DFT results

Crystal & System & Theory & Remark & Energy change on ligand uptake [eV] \\
\hline
m-HfO2(-111) chlorinated to 9.2 Cl per nm² & reaction Hf* + Cl* + iPrOH(g) → Hf(OiPr)* + HCl(g) at a top Hf atom (originally bonded to 4 O and 3 Cl), 1.31 nm² surface cell & ωB97M-V//r2SCAN+rVV10 & not checked against measurements; a state may be metastable; includes the strain of a crowded layer; may include a rearrangement of the surface & -0.34 \\
fluorine-passivated α-Al2O3(0001) with 10.2 fluorine atoms per nm² & reaction Al(acac)* + F* + Hacac(g) → Al(acac)2* + HF(g) at a top Al atom (originally bonded to 3 F and 3 O), with surface reconstruction, 1.37 nm² surface cell & ωB97M-V//r2SCAN+rVV10 & not checked against measurements; crowded by its periodic images; the starting site has a lower form; the surface has many rebuilt forms, and lower ones may exist & -0.71 \\
HfOF2 in the amorphous phase & reaction HfCl* + F* + HCl(g) → HfCl2* + HF(g) at a top Hf atom (originally bonded to 6 F), 1.39 nm² surface cell & HSE06-D3(BJ)//r2SCAN+rVV10 & not checked against measurements; one site of one small amorphous model & 0.02 \\
F-covered bixbyite In2O3(111) with 3.4 F atoms per nm² & reaction In(acac)2* + F* + Sn(acac)2(g) → In(acac)3* + SnF(acac)(g) at a top In atom (originally bonded to 3 O and 3 F), 1.78 nm² surface cell & r2SCAN+rVV10 & not checked against measurements; a state may be metastable & 0.36 \\
α-AlF3(11-20) & reaction Al* + F* + Ga(NMe2)3(g) → Al(NMe2)* + GaF(NMe2)2(g) at a top Al atom (originally bonded to 5 F), 1.39 nm² cell & rev-vdW-DF2//r2SCAN+rVV10 & not checked against measurements & -0.08 \\
fluorinated w-ZnO(10-10) (11.9 F/nm²) & reaction Zn(CF3COO)* + F* + CF3COOH(g) → Zn(CF3COO)2* + HF(g) at a top Zn atom (originally bonded to 4 F and 1 O), 1.34 nm² surface cell & rev-vdW-DF2//r2SCAN+rVV10 & not checked against measurements; the surface is metastable, as it has a lower form & -0.72 \\
HfF4 in the amorphous phase & reaction HfH* + F* + SiH4(g) → HfH2* + SiH3F(g) at a top Hf atom (originally bonded to 6 F), 1.39 nm² surface cell & rev-vdW-DF2//r2SCAN+rVV10 & not checked against measurements; one site of one small amorphous model & 0.54 \\
fluorinated monoclinic ZrO2(-111), with 18.0 F per nm² & reaction ZrCl3* + F* + SiCl4(g) → ZrCl4* + SiFCl3(g) at a top Zr atom (originally bonded to already come out onto the surface, 6.4 Å from its site, and has 6 F), in a rebuilt form of the surface, 1.33 nm² cell & HSE06-D3(BJ)//r2SCAN+rVV10 & not checked against measurements; a state may be metastable; the surface has many rebuilt forms, and lower ones may exist; the surface is metastable, as it has a lower form & -0.07 \\
NiCl2(10-14) with one added NiCl2 unit & reaction Ni(py)* + pyridine(g) → Ni(py)2* (py = pyridine) at the added Ni atom (originally bonded to 4 Cl), 1.44 nm² surface cell & ωB97M-V//r2SCAN+rVV10 & not checked against measurements & -1.18 \\
F-covered amorphous SiO2 (4.1 F atoms/nm²) & reaction Si* + F* + Hhfac(g) → Si(hfac)* + HF(g) at a top Si atom (originally bonded to 3 O and 1 F), 1.45 nm² surface cell & RPBE//r2SCAN+rVV10 & not checked against measurements; one patch of a glass that a learned potential made & 1.38 \\
bare h-La2O3(0001) slab & reaction La(OCH3)2* + CH3OH(g) → La(OCH3)3* + H* (on O) at a top La atom (originally bonded to 6 O), 1.20 nm² surface cell & r2SCAN+rVV10 & not checked against measurements & -1.53 \\
fluorinated β-Ga2O3(010), θ(F) = 11.6 nm⁻² & reaction Ga* + F* + HNMe2(g) → Ga(NMe2)* + HF(g) at a top Ga atom (originally bonded to 3 F and 2 O), 1.37 nm² surface cell & rev-vdW-DF2//r2SCAN+rVV10 & not checked against measurements; the surface is metastable, as it has a lower form & -0.56 \\
(111)-oriented bixbyite Y2O3 with a clean surface & reaction YCl3* + TMEDA(g) → YCl3(TMEDA)* (TMEDA = tetramethylethylenediamine) at a top Y atom (originally bonded to 5 O), 1.94 nm² surface cell & HSE06-D3(BJ)//r2SCAN+rVV10 & not checked against measurements; a state may be metastable & 0.25 \\
clean rutile TiO2(110) surface & reaction Ti(HCOO)3* + HCOOH(g) → Ti(HCOO)4* + H* (on O) at a top Ti atom (originally bonded to 5 O), 1.15 nm² surface cell & HSE06-D3(BJ)//r2SCAN+rVV10 & not checked against measurements; a state may be metastable; sensitive to the slab's thickness & -0.68 \\
fluorinated monoclinic ZrO2(-111) surface at a F coverage of 18.0 nm⁻² & reaction Zr* + F* + H2(g) → ZrH* + HF(g) at a top Zr atom (originally bonded to already come out onto the surface, 6.4 Å from its site, and has 6 F), with surface reconstruction, 1.33 nm² surface cell & HSE06-D3(BJ)//r2SCAN+rVV10 & not checked against measurements; includes a rearrangement of the surface; the surface has many rebuilt forms, and lower ones may exist; the surface is metastable, as it has a lower form & 2.05 \\
β-ZrF4(100) slab & reaction Zr(OCH3)3* + F* + Si(CH3)3(OCH3)(g) → Zr(OCH3)4* + SiF(CH3)3(g) at a top Zr atom (originally bonded to 6 F), 1.54 nm² surface cell & ωB97M-V//r2SCAN+rVV10 & not checked against measurements; a state may be metastable & 0.01 \\
(10-14) MgCl2 & reaction Mg* + Cl* + HI(g) → MgI* + HCl(g) at a top Mg atom (originally bonded to 5 Cl), 1.56 nm² surface cell & HSE06-D3(BJ)//r2SCAN+rVV10 & not checked against measurements & -0.03 \\
β-ZrF4(-111) slab & reaction Zr* + F* + HCOOH(g) → Zr(HCOO)* + HF(g) at a top Zr atom (originally bonded to 6 F), 1.80 nm² surface cell & ωB97M-V//r2SCAN+rVV10 & not checked against measurements & 0.07 \\
(110) ZnF2 & reaction Zn(C2H5)* + F* + C2H6(g) → Zn(C2H5)2* + HF(g) at a top Zn atom (originally bonded to 5 F), 1.65 nm² surface cell & r2SCAN+rVV10 & not checked against measurements; a state may be metastable & 3.16 \\
GaF3(01-12) with one added GaF3 unit & reaction Ga* + F* + Hacac(g) → Ga(acac)* + HF(g) at the added Ga atom (originally bonded to 6 F), 2.01 nm² surface cell & ωB97M-V//r2SCAN+rVV10 & not checked against measurements & -0.98 \\
adatom-bearing Mo(110) & reaction Mo(hfac)* + Hhfac(g) → Mo(hfac)2* + 0.5 H2(g) at the added Mo atom (originally bonded to 4 Mo), 1.75 nm² surface cell & rev-vdW-DF2//r2SCAN+rVV10 & not checked against measurements; a state may be metastable & -3.97 \\
rutile SnO2(110) fluorinated to a coverage of 9.3 F atoms/nm² & reaction Sn* + F* + Sn(acac)2(g) → Sn(acac)* + SnF(acac)(g) at a top Sn atom (originally bonded to 5 O and 1 F), 1.29 nm² surface cell & r2SCAN+rVV10 & not checked against measurements; sensitive to the slab's thickness & -0.19 \\